fcc actinium, Cs_Ac, doped with 3.7% cesium / r2SCAN (remark: doubtful) / density of electronic states g(E) within roughly 0.4 eV on either side of the Fermi level 1.573 states/eV per atom
As1 Ga4 N2 P1 (P3m1), neutral V_Ga (next to 3 N), supercell size: 32 atoms / PBE / density of electronic states g(E) within roughly 0.4 eV on either side of the Fermi level 0.231 states/eV per atom
Ge1 Pd1 Pt7 Si7 (Pm), neutral Ge_Pt (site 3 of 5), supercell size: 32 atoms / PBEsol / density of electronic states g(E) within roughly 0.4 eV on either side of the Fermi level 0.286 states/eV per atom
AlB2-type zirconium boride / r2SCAN / density of electronic states g(E) within roughly 0.4 eV on either side of the Fermi level 0.100 states/eV per atom